Compound	Space group	System	Functional	Remark	Result
SnSb$_2$S$_2$Te$_2$	No. 160	atomically thin sheet, N = 2 layers	r2SCAN+rVV10	doubtful	electron affinity 5.1 eV
(11$\bar{2}$0)-oriented Ba$_2$PCl surface	No. 166	d$_{slab}$ = 6.9 Å	HSE06@PBE	-	ionization energy 3.3 eV